First-principles data

r2SCAN+rVV10 gives La3CsO2N2 (Cm) a density of 6.43 g/cm³, an energy above competing phases of 8 meV/atom and a cohesive energy of 5.83 eV/atom.
r2SCAN meta-GGA gives ZnCd6Tm2 (C2/m) a volume of 21.4 Å³/atom.
DFT (PBEsol) predicts that La2RuN3 (Immm) has a volume of 14.9 Å³/atom.
DFT (PBEsol) gives PrAcO2Te (P4/nmm) (temperature: 300) a lattice thermal conductivity in its best direction at 300 K by the Boltzmann equation in PBEsol of 8.74 W/(m K), a mean lattice thermal conductivity with one isotope of each element at 300 K by the Boltzmann equation in PBEsol of 6.67 W/(m K), a share of the heat-carrying phonons' scattering that is by four-phonon collisions at 300 K by the Boltzmann equation in PBEsol of 13 % and a free path beyond which half of the heat is carried at 300 K by the Boltzmann equation in PBEsol of 21.4 nm.
r2SCAN meta-GGA predicts that PdBaLi6 (Cm) has a volume of 24.4 Å³/atom.
r2SCAN+rVV10 gives rock salt ScSb (Fm-3m) (wavelength: 633, thickness: 10) a chroma C* of 1, a share of sunlight that a flat surface absorbs of 55 %, a transmittance of daylight through a film 10 nm thick of 29 %, a width of the hyperbolic range of photon energy of 0.00 eV and a contrast of the reflectance between polarisations at 633 nm of 0 points.
r2SCAN meta-GGA predicts that RuTc2C (P-6m2) has a volume of 11.9 Å³/atom.
r2SCAN meta-GGA gives Nd3BaON3 (P4/mmm) a formation energy of -1.80 eV/atom.